At the LDA level, ordered Ga0.2Al0.8Sb (11-20) (R3m, #160) (6.6 Å thin film) (remark: doubtful: it includes the strain energy of another functional's geometry) shows a γ_surf of 0.74 J m⁻².

At the PBE level, substitutional Ga on the Si site (GaSi) (site 6 of 9) in ordered Ge0.1Si0.9 (Cm, #8) (1 out of 27) shows an a-axis length of 12.91 Å, a b lattice parameter of 3.885 Å, a c-axis length of 9.524 Å, a ⟨dNN⟩ (dopant site, 4-fold coordination) of 2.408 Å and a change in cell volume per atom of 0.532 %.

According to PBE, ordered In0.5Ga0.25Al0.25Sb (11-20) (R3m, #160) (11.4 Å thin film) has a mean nearest-neighbor separation of 2.746 Å, a geometric slab thickness excluding atomic radii of 10.02 Å and a minimum nearest-neighbour distance of 2.665 Å.

According to r2SCAN, the (010) surface of TaWSi4 (Cmmm) (15.9 Å film) has a γ_surf of 2.29 J m⁻².

According to HSE06, γ-CuBr (110) (6.1 Å thin film) has a computed smallest valence-to-conduction band gap at the same k-point of 2.732 eV. As measured, bulk CuBr (zinc blende, F-43m) has a band gap of 3.05 eV (298 K).

At the PBEsol level, Mo3TaN4 (P-6m2, #187) shows a DOS within ~0.4 eV of EF of 0.331 states/eV per atom, a polycrystalline shear modulus in the Voigt-Reuss-Hill approximation of 241.0 GPa, a Hill-averaged Young's modulus of 595.3 GPa, a second-order elastic constant C11 of 643.2 GPa, a second-order elastic constant C12 of 206.7 GPa and a second-order elastic constant C13 of 222.4 GPa.

According to PBEsol, CaInSb (R3m) (remark: doubtful) has a DOS within ~0.4 eV of EF of 0.155 states/eV per atom.

According to PBEsol, the (11-20) surface of MnZnTe2 (R3m) (4.3 Å film) (remark: not the ground state) has a γ_surf of 0.32 J m⁻².

At the r2SCAN level, substitutional Ge on the Si site (GeSi) (next to 5 Si and 5 Ti) in ordered Hf0.25Ti0.75Si2 (C222, #21) (1 out of 24) shows an a-axis length of 4.852 Å, a b lattice parameter of 8.641 Å, a c-axis length of 8.344 Å, a ⟨dNN⟩ (dopant site, 10-fold coordination) of 2.717 Å and a change in cell volume per atom of 0.515 %.

According to r²SCAN+D3(BJ), the (010) surface of In2GaAsP2 (Cc) (6.2 Å film) has a CBM depth below vacuum of 4.68 eV.

At the MACE-MPA-0 (machine-learned potential) level, ordered Hf0.5Zr0.5O2 (P2_1, #4) shows a cell volume per atom of 12.0 Å3/atom.

According to PBEsol, ordered SnSSe0.25Te0.75 (Cm, #8) has a DOS within ~0.4 eV of EF of 0.221 states/eV per atom.

According to PW91, the (001) surface of karrooite (MgTi2O5) (Cmcm) (10.0 Å film) has a valence band maximum below the vacuum level of 6.12 eV.

At the r2SCAN level, SnSi2 (110) (I4_1/amd, #141) (3.5 Å thin film) shows a work function Φ of 4.50 eV.

At the LDA level, a sheet of Sn3SSe5 (Cm) (4 layers) (remark: doubtful) shows a CBM depth below vacuum of 5.49 eV.

At the RPBE+D3 level, wurtzite GaAs (10-10) (P6_3mc, #186) (13.7 Å thin film) shows a valence band maximum below the vacuum level of 4.69 eV. In experiments on GaAs (F-43m), the ionisation energy is 5.4 eV.